Computed values

We ran B3LYP-D4/C-PCM with no outer waters on [Sn(C10H12N2O8)]2- (solvent: water) (roughly trigonal prismatic, singlet, ligand bound by 2 amine N and 4 carboxyl O; ligand, in any protonation state: ethylenediaminetetraacetate) and found that its shortest Sn–O(carboxyl) bond length is 2.434 Å, its longest bond distance between Sn and a carboxyl O of the ligand is 2.626 Å and its tin–amine nitrogen bond length is 2.492 Å.